According to DFT-HSE06, Cu2ZnSnS4 in P-42c, tetragonal has a calculated band gap of 1.29 eV. According to PET-OMat-S (machine-learned potential), CdZn3STe3 in Amm2, orthorhombic has an arithmetic mean of the Voigt and Reuss shear moduli of 20.44 GPa, a VRH Young's modulus of 53.26 GPa, a largest normal-mode wavenumber at the simulation cell's Brillouin-zone center of 249.5 cm⁻¹, a ν (Hill average) of 0.303, a vL (polycrystal) of 3.713 km/s and a transverse acoustic velocity vT in polycrystalline form of 1.974 km/s. According to evGW0@r²SCAN, stannite Cu2ZnSiTe4 in I-42m (at 1.5 GPa) has a calculated band gap of 0.91 eV. Measurements on Cu2ZnSiTe4 (stannite, I-42m) at ambient pressure find a band gap of 1.47 eV (300 K, direct). At the DFT-r2SCAN level, CaV2O4 in Fd-3m, cubic shows a crystal density of 4.104 g/cm^3, an average nearest-neighbor distance ⟨dNN⟩ of 2.057 Å, an a-axis length of 8.735 Å and a ⟨d⟩ from the Ca site to its 4 NNs of 2.163 Å. At the DFT (LDA) level, K3ClBr2 in P-3m1, trigonal (at p = 0.5 GPa) (remark: without LO-TO splitting) shows a highest optical phonon frequency at Γ of 184 cm⁻¹. According to PET-OMAD-S (machine-learned potential), Y2PtCu in Fm-3m has a formation enthalpy of -0.75 eV/atom. At the optB88-vdW level, V2S5 in P2_1/m, monoclinic (remark: doubtful: it includes the strain energy of another functional's geometry) shows a formation enthalpy of -0.73 eV/atom. According to DFT-PBEsol, V2Pt3Zn in P4/mmm, tetragonal (-0.75% [001] uniaxial strain) has an electronic DOS in a window of about ±0.2 eV centered on the Fermi energy of 0.606 states/eV per atom, an elastic strain energy of 0.674 meV per atom and a uniaxial stress σ (positive in tension) of -1.959 GPa.